## SnGe5Si8 in R3m, Vac(Ge) (q = 0) defect (site 3 of 5), 42-atom host supercell
PBEsol results
remark: doubtful: a label or description may not fit the structure that was computed
density of states N(E) averaged over approximately EF ± 0.4 eV: 0.169 states/eV per atom

## orthorhombic Ba2SiO4 in Pnma, Na(Ba) defect (20-fold site), 1 in every 8 substituted
MACE-MPA-0 (machine-learned potential) results
energy of substitution: 3.5 eV

## Ga3Al2As2Sb3 (100) in I-4m2, 8.4 Å slab
HLE17 results
remark: doubtful: the cells may differ in a second way, such as a distortion that only some of them made, so their differences needn't come from the stated change
calculated minimum direct band gap: 1.054 eV

## Ir2PdSn4 in R-3m, (10-11) surface, 3.6 Å film
PBEsol results
density of states N(E) averaged over approximately EF ± 0.2 eV: 0.852 states/eV per atom

## YNiSn in P-62m
PET-OMat-S (machine-learned potential) results
incompressibility: 93 GPa

## α-Mg2C3 (100), 13.2 Å slab
PET-OMat-S (machine-learned potential) results
E_surf: 1.3 J/m^2

## Y3GaS6 in Cmc21, Zn(Ga) defect, 1 in every 4 substituted
PBEsol results
energy of substitution: 1.2 eV

## MgYAuAg, (110)-oriented slab, thickness ~7 Å, In replacing the outermost Ag atoms
LDA results
workfunction: 3.7 eV

## Mg2Ag3In in P-3m1
r2SCAN results
unit cell dimension a: 4.715 Å
c-axis length: 5.761 Å
crystal density: 7.293 g/cm3
average nearest-neighbor distance ⟨dNN⟩: 2.852 Å
smallest interatomic separation: 2.838 Å

## Cs2TlVSe4 in I-42m, Cd(Tl) defect, 1 in every 4 substituted
r2SCAN+rVV10 results
total magnetization of the cell: 1 μB
highest spin moment of any atom: 0.605 μB

## In4AlAs5 (100) in I-4, 9.5 Å slab
MACE-MPA-0+D3(BJ) (machine-learned potential) results
E_surf: 0.9 J/m^2

## MnPd2Sn in Fm-3m, Pb substituting for Sn, 1 in 8
r2SCAN results
density of states N(E) averaged over approximately EF ± 0.4 eV: 0.389 states/eV per atom
spin polarization around the Fermi energy: -12.20 %
total magnetization of the cell: 35.24 μB
highest spin moment of any atom: 4.316 μB

## RaAgPoF (100) in P4/nmm, 4.7 Å slab
N12 results
E_surf: 0.2 J/m^2

## SrV3O8 in C2/m, (110) surface, 9.3 Å film
LDA results
ionisation energy: 5.0 eV

## LiLaC2N4 in P21/m, Cd(Li) defect, 1 in every 4 substituted
optB88-vdW results
remark: doubtful: it includes the strain energy of another functional's geometry
energy of substitution: 4.1 eV

## Fe4PdNi7 (001) in P-1, 18.4 Å slab
r2SCAN results
workfunction: 5.0 eV

## YNi3AlB in P6/mmm, neutral Al-on-Y antisite (next to 6 B, 12 Ni and 2 Y), 36-atom cell
HSE06 results
density of states N(E) averaged over approximately EF ± 0.4 eV: 0.401 states/eV per atom

## Fe2PdNi in I4/mmm
PBEsol+DMFT results
calculated energy band gap: 0.0 eV

## Hf2IrAl3 in P63/mmc
r2SCAN results
unit cell dimension a: 5.220 Å
c-axis length: 8.407 Å

## Hf3Ti2Ge3 in P63/mcm, Vac(Ti) (q = 0) defect, 32-atom supercell, elemental reference states
HSE06 results
remark: doubtful: it includes the strain energy of another functional's geometry
ΔEf: 2.8 eV

## WMoAl2 in P4mm, Vac(Mo) (q = 0) defect, 32-atom supercell, elemental reference states
LDA results
remark: doubtful: it includes the strain energy of another functional's geometry
ΔEf: 3.3 eV

## In4SSe2Te3 in Cm, Sb(Te) defect (site 1 of 3), 1 in every 9 substituted
HSE06+D3(BJ) results
energy of substitution: 1.3 eV

## Pd5Au4Ag2 (100) in P-1, 14.3 Å slab
PBEsol results
calculated energy band gap: 0.0 eV

## Hf3PdNiAuAl3 in P3, Hf(Al) (q = 0) defect, 27-atom supercell, elemental reference states
SevenNet-0 (machine-learned potential) results
ΔEf: 1.2 eV